First-principles data

| formula | space group | method | number of electrons in occupied 4d states per Zr atom | centroid of the occupied Zr 4d PDOS (E_F = 0) [eV] | number of electrons in occupied 5d states per Ta atom | centroid of the occupied Ta 5d PDOS (E_F = 0) [eV] | number of electrons in occupied 3p states per Al atom | centroid of the occupied Al 3p PDOS (E_F = 0) [eV] |
|---|---|---|---|---|---|---|---|---|
| Zr-Ta-Al compound ZrTa₂Al | P4mm, #99 | DFT (r2SCAN) | 3.1 | -1.70 | 4.0 | -1.76 | 2.4 | -2.58 |